Calculated properties

We ran DFT-r2SCAN on Al3 Ru2 (I4/mmm) (Os₂Al₃-type phase, under pure shear stress on (010) along [100]) (remark: not checked against measurements; approximate; only a few wavevectors were tested) and found that its σ_true at first loss of stability (by phonon softening) is 24.3 GPa and its engineering shear strain at which the crystal first becomes unstable is 22.9 %.
When the Ge_Si–Sn_Si center in α-quartz silica (P3₂21) (charge -1, spin 1/2, about C1 symmetry, nucleus: O with 1 Si at 1.59 Å and 1 Sn at 1.97 Å, 1.97 Å from the atom with the most spin) is calculated with DFT-HSE06 (remark: a lower, rearranged state exists), the isotropic part of the ¹⁷O hyperfine tensor is -38.5 MHz, the uniaxial hyperfine constant b of the oxygen-17 nucleus (A∥ = a + 2b) is -5.71 MHz, the quadrupolar coupling constant χ of oxygen-17 is -4.64 MHz, the electric field gradient asymmetry parameter is 0.50, the Voronoi spin population of the atom is 0.035 electrons and the s-orbital spin population in the atom's PAW sphere is 0.004 electrons.